AuClCsRb (space group R3m, No. 160), (11-20) facet, 7.2 Å film by PET-OMAD-S (machine-learned potential) -> surface energy 0.18 J/m²
Mg15Y (space group P-6m2), Cu substituting for Mg (site 1 of 5), 1 in 45 by SG4 -> density of states within about 0.4 eV of the Fermi level 0.475 states/eV per atom